Computed values

La2C2N4O (space group C2/c), Br-on-O substitution (Br_O), 1/6 substitution by r2SCAN+D3(BJ)-ATM -> calculated maximum bandgap in the neighbourhood of the Fermi energy 2.239 eV, calculated highest occupied to lowest unoccupied eigenvalue gap 0.847 eV
ordered Sc0.375Ga0.625N (space group I-4m2) by DFT (PBEsol) -> B_0 166 GPa